formula, symmetry, system, functional, remark, result
TaNbN, P4/nmm, -, DFT (PBE), -, average volume per atom 13.2 Å^3/atom
monoclinic W2MoS6, Cm, "2D slab, number of layers: 3", WC, doubtful, EA 4.12 eV
rhombohedral Li2TaNbO6, R3, "neutral H_i defect, 40-atom cell, chemical potentials of the pure elements", DFT (PBEsol), -, E_f 0.94 eV
ScTaMo4, F-43m, "Hf substituting for Sc, 1 in 4", rVV10, -, density of electronic states g(E) within roughly 0.4 eV on either side of the Fermi level 0.581 states/eV per atom